Simulation summary

Q: What does DFT-r2SCAN give for SrNiIn4 [Pmma]?
A: The enthalpy of formation is -0.36 eV/atom.